Calculated properties

Q: What does r²SCAN+SOC give for the SrAu2Al2(100) surface (I4/mmm) (film thickness 8.6 Å)?
A: The E_vac − EF is 3.75 eV.